Simulation summary

| formula | symmetry | system | measured | method | result |
|---|---|---|---|---|---|
| (1 1 0)-oriented InAgCa2 surface | Fm-3m | 5.3 Å film | - | HSE06 | computed band gap Eg 0.0 eV |
| D0c AlPt3 | - | Cu substitutional on Al (Cu_{Al}), 1 in 8 | - | HSE06 | ΔE_sub 3.1 eV |
| ZnSrBa2 | P4/mmm | - | - | v2-sregTM | DOS near EF (about ±0.4 eV) 1.148 states/eV per atom |
| L21 AlCu2Mn | - | - | a = 5.949 Å (L21, 298 K), density 6.55 g/cm³ (bcc, 298 K) | PBEsol | lattice parameter a 5.843 Å; density 6.959 g/cm3; mean nearest-neighbor separation 2.530 Å; minimum interatomic distance 2.530 Å |